Calculated properties

B3LYP-D4/C-PCM run on the second transition state in the aqueous cleavage of the Si-N bond of Si(NH2)F2-NHSiH3 (a cluster model of silicon nitride) by H2PO4⁻, 3 further explicit waters, etchant at 1 mol/L, associative path; at this point: Si-O forms finished: Si–N distance to the leaving group = 1.719 angstrom, imaginary frequency magnitude = 76 cm⁻¹, forming Si–O bond distance = 2.774 angstrom, angle between the forming bond and the leaving-group bond = 177 degrees
HSE06 on r2SCAN+rVV10 geometries run on 180° DW on (100) in o-HfO2 (Pca21), tetragonal-like pattern retained with a half-cell shift of the polar layers, biaxial strain of -1% normal to the polar axis (remark: not checked against measurements; no true barrier, as the top lies below an end in this method) finished: E_b for whole-wall migration by one step, oxygen staying within its cation tetrahedron = -0.3 mJ/m²
hybrid DFT (HSE06) run on 4H-SiC (P63mc), Al on Si's site next to B on C's site, in its lowest form at each charge (remark: not checked against measurements) finished: change in charged-state formation energy at E_F = VBM, q = -1, hydrostatic ΔV/V = -1.5% = 183 meV, change in charged-state formation energy at E_F = VBM, q = -1, hydrostatic ΔV/V = +1.5% = -182 meV, strain-induced shift in formation energy under -2% in-plane biaxial strain on (001), q = -1, E_F = E_VBM = 286 meV, strain-induced shift in formation energy under +2% in-plane biaxial strain on (001), q = -1, E_F = E_VBM = -492 meV, change in defect formation energy at -1% strain under uniaxial stress along [100] for charge state -1, most favorable orientation, Fermi level at the VBM = -21 meV, change in defect formation energy at +1% strain under uniaxial stress along [100] for charge state -1, most favorable orientation, Fermi level at the VBM = -155 meV
PBEsol on r2SCAN geometries run on AlMo3 (Pm-3n), Na_Al defect (remark: not checked against measurements) finished: Na impurity formation energy, referenced to bulk Na and bulk Al = 4.61 eV
PBEsol ΔSCF on HSE06 geometries run on SiO2 layer on the 4H-SiC(1-100) surface, Si atom (bonded to 3 C at 1.85 to 1.92 Å; 1.9 Å from the defect's centre; 5.6 Å into the 4H-SiC from the interface) at a C vacancy (charge 0; 5.6 Å into the 4H-SiC from the interface) in a stack (remark: atoms' shifts narrowly missed their lab check; one small model of the interface; the frozen core made Si's shifts 12% too large in test molecules) finished: Si 2p binding energy minus its average over interior sites of the 4H-SiC without the defect = -0.51 eV, initial-state component of the Si 2p binding-energy shift, referenced to the average peak position inside pristine 4H-SiC = 0.04 eV, final-state term of ΔBE(Si 2p) vs. avg. BE inside defect-free 4H-SiC = -0.55 eV
rev-vdW-DF2//r2SCAN+rVV10 run on GaN(10-10) (clean surface), etch step NF3(g) → 3 F (each on 1 Ga) + N (on 1 N), which frees N2, with the surface's Ga-N formed, and Ga-N and Ga-N parted (NF3 breaking its N-F bond), 0.99 nm² surface cell (remark: not checked against measurements) finished: E_a (from the adsorbed state) = 0.04 eV, TS energy relative to isolated reactants = -0.24 eV, reverse activation energy = 7.39 eV, overall reaction barrier, taken as the greatest climb from any state to one after it = 0.04 eV
r2SCAN+rVV10 run on hydroxylated α-Al2O3(0001), with 15.3 bridging OH per nm², reaction O-H* + InEt3 → O-InEt2* + C2H6 (first ligand exchange), 1.37 nm² cell (remark: charges from the smooth valence density) finished: net charge on the reacting H atom from Bader analysis of the transition state = 0.38 e, net charge on the reacting In atom from Bader analysis of the transition state = 1.43 e, net charge on the reacting C atom from Bader analysis of the transition state = -0.28 e
LAK on r2SCAN geometries run on amorphous indium gallium zinc oxide with an atomic ratio of In:Ga:Zn = 1:2:1, O atom (bonded to 2 Ga and 1 Zn; 3.66 Å from the defect) at interstitial H (charge +1; as a hydroxyl; nearest metals Ga at 2.4 Å, Ga at 2.5 Å, In at 2.6 Å, Ga at 2.7 Å and In at 3.0 Å) (remark: such values missed their lab check; a learned potential made the glass) finished: oxygen-17 quadrupolar coupling C_Q = 4.83 MHz
r2SCAN+rVV10 on rev-vdW-DF2 geometries run on hydroxylated wurtzite ZnO(0001), with 5.6 bridging OH per nm², ordered monolayer of the aminosilane C8H21NSi (O-H* + R-SiMe2(NMe2) → O-SiMe2R* + HNMe2, R = butyl) (remark: not checked against measurements; the polar slab has an unscreened field; a small difference, which magnifies errors) finished: energy change per molecule added on taking the packing density from 2.22 to 2.77 per nm² (negative if energy is released) = -1.4 eV
r2SCAN with semicore states run on gallium zinc oxide (amorphous, 5 Ga per 1 Zn), O atom (bonded to 3 Ga at 1.82 to 1.93 Å), defect-free quenched configuration #7 (remark: such values missed their lab check; a learned potential made the glass) finished: oxygen-17 quadrupolar coupling C_Q = 6.40 MHz
r2SCAN+rVV10 run on Rh(111) surface carrying 5.4 adsorbed oxygen atoms per nm², with no termination before adsorption, removal of one surface atom as Rh(g), 0.75 nm² surface cell (remark: not checked against measurements; an upper bound; r2SCAN+rVV10's magnetism here may be an artefact) finished: E_removal (easiest site found, any ligands from the surface) = 7.05 eV
rev-vdW-DF2 with HSE06 band edges run on MgSe8Zn7 (F-43m), Co_Zn defect, chemically ordered alloy, 4b position with a first shell of 4 Se at a mean radius of 2.47 Å, each μ fixed at its elemental-phase value (remark: not checked against measurements) finished: formation energy for E_F in the middle of the band gap = 1.67 eV, favoured charge state with the Fermi energy at the middle of the band gap = 0.00 e